Compound & Method & Remark & Result \\
\hline
P$\bar{4}$m2 AlInP$_2$(112) [zincblende (110)] on top of Pnma LaAsTe(001) & r2SCAN+rVV10 with HSE06 band edges & - & barrier height for holes going from AlInP$_2$ to LaAsTe -0.98 eV; barrier height for electrons going from LaAsTe to AlInP$_2$ 0.75 eV \\
Pm$\bar{3}$m PdCu$_3$(100) grown on Fm$\bar{3}$m ErAs(100) & r2SCAN+rVV10 & - & separation work 2.25 J m⁻²; closest atomic contact across the interface 2.55 Å; V$_{CPD}$ 0.87 eV \\
TiN(001) on MgSiN2(100) (β-NaFeO2 structure) & r2SCAN+rVV10 & this method failed its lab check & ideal work of separation (W$_{sep}$) 1.55 J m⁻²; adhesion work (no more than twice the surface energy of the metal) 1.55 J m⁻²; Young contact angle θ$_Y$ 97 ° \\
WSTe/PtSTe van der Waals heterostructure & r2SCAN+rVV10 with HSE06 band edges & - & barrier height for electrons going from PtSTe to WSTe 0.683 eV \\
P$\bar{4}$m2 AlGaAs$_2$(001) [zincblende (100)] covered by Pmmn Cu$_3$Sn(001) & r2SCAN+rVV10 with HSE06 band edges & this method failed a lab check: a barrier's change between two metals on one substrate & n-type Schottky barrier height 1.16 eV; p-type Schottky barrier height 0.59 eV \\
P$\bar{3}$m1 Hf$_2$N$_2$S(01$\bar{1}$1) covered by Pm$\bar{3}$m YAg(100) & r2SCAN+rVV10 with HSE06 band edges & this method failed a lab check: a barrier's change between two metals on one substrate & n-type Schottky barrier height 0.11 eV; p-type Schottky barrier height 1.64 eV \\
AlAs$_{1-x}$P$_x$ (x = 0.3125)/Al$_x$Ga$_{1-x}$As (x = 0.75) interface on a (001) GaAs substrate & HSE06 + SOC & - & barrier height for electrons going from AlAs$_{0.6875}$P$_{0.3125}$ to Al$_{0.75}$Ga$_{0.25}$As 0.287 eV; barrier height for holes going from AlAs$_{0.6875}$P$_{0.3125}$ to Al$_{0.75}$Ga$_{0.25}$As -0.256 eV; calculated E$_g$(AlAs$_{0.6875}$P$_{0.3125}$) 1.930 eV; calculated E$_g$(Al$_{0.75}$Ga$_{0.25}$As) 1.961 eV \\
P$\bar{3}$m1 Ho$_2$O$_2$Se(0001) covered by I4/mmm In(101) & r2SCAN+rVV10 with HSE06 band edges & this method failed a lab check: a barrier's change between two metals on one substrate; 4f levels left out & n-type Schottky barrier height 1.37 eV; p-type Schottky barrier height 1.60 eV \\
Ca2N on 3C-SiC(001) & r2SCAN & - & interface energy 0.28 J m⁻² \\
Pm$\bar{3}$m LaZn(100) grown on Fm$\bar{3}$m SnF$_3$(100) & r2SCAN+rVV10 & this method failed a lab check: work of separation & separation work 4.33 J m⁻² \\
W(110) on top of TaN(110) (rock salt type) & r2SCAN+rVV10 & - & equilibrium interfacial distance d$_0$ 2.02 Å \\
I$\bar{4}$2d ZnSnP$_2$(110) on top of P$\bar{4}$m2 InGaP$_2$(100) [zincblende (110)] & r2SCAN+rVV10 with HSE06 band edges & not checked against measurements & barrier height for holes going from ZnSnP$_2$ to InGaP$_2$ 0.02 eV; barrier height for electrons going from InGaP$_2$ to ZnSnP$_2$ -0.04 eV \\